Calculated properties

Task: estimate the r2SCAN+rVV10 result for In₄GeS₃ (No. 59).
Answer: occupation n_5s per In atom 1.2, occupied In 5s band centre relative to E_F -5.48 eV, occupation n_5p per In atom 1.4, occupation n_4s per Ge atom 1.3, occupied Ge 4s band centre relative to E_F -9.04 eV and occupation n_4p per Ge atom 3.0

Task: estimate the r2SCAN+rVV10 result for SrGdCuTe₃ (strontium gadolinium copper telluride) (No. 63).
Answer: absolute value of the spin moment μ_S at the Gd site (SOC included) 6.99 Bohr magnetons